First-principles data

β-Si3N4(0001) with 6.0 NH2 and 6.0 NH per nm², etch step (*N)2(*NH)SiF + H2O(g) + H2O(g) → (*N)2SiF(OH)···*NH2 + H2O(g) (H2O adding across the Si-N back bond (to *NH), with a second H2O as the proton's relay), 1.50 nm² cell / rev-vdW-DF2//r2SCAN+rVV10 (remark: r2SCAN+rVV10 missed its lab check on barriers; a lower path may exist) / activation barrier (from the adsorbed state): 1.69 eV / transition-state energy (relative to the separated reactants): 0.80 eV / reverse barrier (from the adsorbed products): 0.61 eV
HfF2⁻ + NH3 channel of dissociative attachment to HfF2(NH3) in the gas phase / ωB97M-V//ωB97X-D3(BJ) (remark: not checked against measurements; the spin-orbit correction may lower a closed shell slightly too much) / thermochemical threshold energy at 0 K: 0.06 eV
gas-phase ion-pair formation e⁻ + AcOMe → CH3C(O)OCH2⁺ + H⁻ + e⁻, parent molecule: methyl acetate / CCSD(T)//ωB97X-D3(BJ) (remark: not checked against measurements) / thermochemical threshold energy at 0 K: 10.64 eV
freestanding HfO2 membrane with (112) faces and 8 cation layers, derived from the tetragonal P42/nmc polymorph, Miller indices based on a 3.6 × 3.6 × 5.2 Å unit cell, each surface carrying 1 extra O in peroxide form per 36 Å² cell / r2SCAN+rVV10 (remark: not checked against measurements) / change from the bulk in the spacing between cation layers 1 and 2 (counted from the face with the higher vacuum level): -11.7 % / change from the bulk in the spacing between cation layers 2 and 3 (counted from the face with the higher vacuum level): 5.3 % / change from the bulk in the spacing between cation layers 3 and 4 (counted from the face with the higher vacuum level): 0.8 % / change from the bulk in the spacing between cation layers 4 and 5 (counted from the face with the higher vacuum level): 0.4 % / change from the bulk in the spacing between cation layers 5 and 6 (counted from the face with the higher vacuum level): 0.0 % / change from the bulk in the spacing between cation layers 6 and 7 (counted from the face with the higher vacuum level): 7.5 %
Pd segregant at the Σ11 (113)[1-10] STGB in fcc Cu, 1 solute atom per 0.85 nm² / PBEsol (remark: only its sign in r2SCAN was checked against measurements) / Rice-Wang change in the work of separation per solute atom (negative if embrittling) (solute left where the cleavage finds it): 0.13 eV
amorphous Al2O3 with 7.2 OH per nm², reaction O-H* + MoO2Br2 → O-MoO2Br* + HBr, 1.11 nm² cell, gas at 10 Pa / transition-state theory on rev-vdW-DF2//r2SCAN+rVV10 (remark: this method missed its lab check on sticking probabilities; one patch of a glass that a learned potential made; other bonds change too; the slab has a lower form) / log10 of the reverse rate constant in s⁻¹ (250 °C): 8.3 / log10 of the reaction probability per collision (250 °C): 0.0
gaseous SnMe3(tBu), name: (tert-butyl)trimethyltin / binary-encounter-Bethe (BEB) theory on Hartree-Fock orbitals with an ωB97M-V threshold (remark: not checked against measurements) / peak total electron-impact ionization cross section: 23.6 Å² / electron energy at the peak of the ionization cross section: 70 eV
dimerized Si(100) (2×1) with a monolayer of Cl, one on each dimer atom, surface Cl atom (bonded to In of the adsorbate; 2.6 Å above the adsorbate-free surface's top heavy atom) beside reacted InMe3 (split into C2H6ClIn (with Cl from the slab, with no bond to the surface) and CH3 (on Si)), areal coverage of 0.85 per square nanometer / HSE06 ΔSCF on r2SCAN+rVV10 geometries (remark: its lab check passed, but had no case like this; other products may be lower) / core-level Cl 2p3/2 binding energy (from the vacuum level of the adsorbate-free surface, calibrated to one measured line): 203.22 eV